[hybrid DFT (HSE06)] ScRhO3 (R-3): formation energy = -2.3 eV per atom
[r²SCAN+rVV10] Cs15O4Te3 (P6_3/mmc): formation energy = -1.1 eV per atom
[DFT (r2SCAN)] W3B2C2 (P63/mmc): formation energy = -0.3 eV per atom
[DFT (r2SCAN)] MgH2 (Fm-3m): formation energy = -0.2 eV per atom; vs measured: MgH2 (tetragonal, P42/mnm): formation enthalpy = -18.6 kcal/mol
[DFT (r2SCAN)] Bi3Rh3O11 (Pn-3): formation energy = -1.1 eV per atom
[r²SCAN+rVV10] Na3Ba4SiO (I4/mcm): formation energy = -0.7 eV per atom
[r²SCANh] Mg24PN15 (C2): formation energy = -0.9 eV per atom
[DFT (r2SCAN)] Cs4MgIn2As4 (Pccm): formation energy = -0.7 eV per atom